Computed values

formula & case & theory & remark & BE(Ti 2p3/2) relative to E$_{vac}$ of the surface prior to adsorption (single-line experimental calibration) [eV] \\
\hline
fluorine-passivated anatase TiO$_{2}$(101), 5.2 terminal + 5.2 bridging F per nm² & surface Ti atom (bonded to 4 O and F, and to I of the adsorbate; 1.7 Å below the adsorbate-free surface's top heavy atom) beside reacted SiH2I2 (split into FH2ISi (with F from the slab, with no bond to the surface) and I (on Ti)), at a coverage of 0.86/nm² & HSE06 ΔSCF on r2SCAN+rVV10 geometries & its lab check passed, but had no case like this; its calibration, in a metal, may not carry over; other products may be lower; less sure, as electrons probably drifted into a level that the hole pulls down; less sure for a transition metal in a compound & 465.04 \\